{"compound": "vanadium technetium oxide (VTcO3)", "space_group": "R3c", "system": "(0001) surface", "method": "r2SCAN", "surface energy per unit area [J m⁻²]": 2.01}
{"compound": "iron cobalt antimonide (FeCoSb)", "space_group": "F-43m", "system": "(3 1 1) surface", "method": "r2SCAN", "surface energy per unit area [J m⁻²]": 1.49}
{"compound": "palladium phosphide (Pd4P)", "space_group": "Pm", "system": "(1 0 1) surface", "method": "r2SCAN", "surface energy per unit area [J m⁻²]": 1.34}
{"compound": "manganese iron boride (Mn3FeB2)", "space_group": "Fmm2", "system": "(1 0 0) surface", "method": "r2SCAN", "surface energy per unit area [J m⁻²]": 2.85}
{"compound": "Cs2O7Se2", "space_group": "C2/c", "system": "(0 1 0) surface", "method": "r2SCAN", "surface energy per unit area [J m⁻²]": 0.16}
{"compound": "manganese gallium boride (Mn22GaB6)", "space_group": "Imm2", "system": "(0 1 1) surface", "method": "r2SCAN", "surface energy per unit area [J m⁻²]": 1.82}
{"compound": "xenotime O4PY", "space_group": "I4_1/amd", "system": "(1 0 0) surface", "method": "r2SCAN+rVV10", "surface energy per unit area [J m⁻²]": 0.92}
{"compound": "nevskite (BiSe)", "space_group": "P-3m1", "system": "(0001) surface", "method": "r2SCAN+rVV10", "surface energy per unit area [J m⁻²]": 0.15}
{"compound": "Co3Ni4Pd", "space_group": "R-3m", "system": "(11-20) surface", "method": "r2SCAN", "surface energy per unit area [J m⁻²]": 2.30}
{"compound": "rubidium barium niobium telluride (RbBa5Nb2Te10)", "space_group": "I422", "system": "(1 0 0) surface", "method": "r2SCAN", "surface energy per unit area [J m⁻²]": 0.29}
{"compound": "PoSeTe", "space_group": "P3m1", "system": "(10-13) surface", "method": "r2SCAN+rVV10", "surface energy per unit area [J m⁻²]": 0.41}
{"compound": "Fe9Rh4Pd3", "space_group": "Pm-3m", "system": "(100) surface", "method": "r2SCAN", "surface energy per unit area [J m⁻²]": 2.04}